Computed values

| compound | system | functional | remark | O 1s XPS binding energy shift (initial-state approximation) referenced to the mean of all O sites in the defect-free film [eV] | O 1s binding energy shift in the initial-state approximation, relative to the same atom without the defect [eV] |
|---|---|---|---|---|---|
| a-InGaZnO4 (cooling rate 3 K/ps) | O atom (bonded to 1 In and 3 Ga; to 3 Ga without the defect; 2.63 Å from the defect) at an O vacancy (charge +2; the missing O was bonded to 2 In and 2 Ga; nearest metals Ga at 2.0 Å, Ga at 2.3 Å, In at 2.5 Å, In at 2.5 Å and Ga at 3.0 Å) | r2SCAN | not checked against measurements; a learned potential made the glass; without the cell's charged background, about 0.2 eV higher per unit of positive charge; with the core hole its sign may differ | 0.80 | 0.57 |